[r2SCAN] SrFeIrO₆ (C2): net spin moment = 0.78 μ_B/atom
[r2SCAN+U+rVV10] rutile MoO2 (P42/mnm): net spin moment = 0.67 μ_B/atom
[r2SCAN] tellurium (Te) (P3₁21): net spin moment = 0.00 μ_B/atom
[r2SCAN+rVV10] Na₂HfS₃ (C2/m): net spin moment = 0.00 μ_B/atom
[r2SCAN+D4] β-tellurium(IV) oxide: net spin moment = 0.00 μ_B/atom
[HSEsol] Cd₁₆Zn₇BeSe₁₆S₈ (Pm): net spin moment = 0.00 μ_B/atom
[r2SCANh] BiCu4Al3(SO4)8 (C2/m): net spin moment = 0.00 μ_B/atom
[r2SCAN] MgNi₄As₂ (P4₂/mnm): net spin moment = 0.00 μ_B/atom
[r2SCAN] Mn₄Fe₃Ga₂ (P1̄): net spin moment = 0.00 μ_B/atom
[HSE06] RaGe2O5 (Cmce): net spin moment = 0.00 μ_B/atom
[HSE06] Lu(SeO₃)F (P2₁/c): net spin moment = 0.00 μ_B/atom
[r2SCAN+rVV10] titanium oxide sulfate (TiO(SO₄)) (C2/c): net spin moment = 0.00 μ_B/atom